Formula	Symmetry	System	Functional	Remark	Result	measured
tetragonal InTe₂Tl	No. 140	-	DFT-r2SCAN	-	calculated widest DOS gap near the Fermi level EF 0.915 eV; calculated energy gap between occupied and unoccupied states 0.915 eV	band gap = 0.86 eV (indirect)
AuNiSn	I4/mmm	(001) surface, 6.3 Å film	DFT (LDA)	doubtful: it includes the strain energy of another functional's geometry	surface formation energy 0.97 J/m^2	-
Mg₄InSb (magnesium indium antimonide)	No. 166	Ga_Sb defect, 1 out of 4	rSCAN	-	mean density of states in a window of roughly ±0.4 eV centred on EF 0.206 states/eV per atom	-
2H graphite (C)	-	sheet, layer count 1	optB88-vdW	-	cleaving energy 0.43 J/m^2	-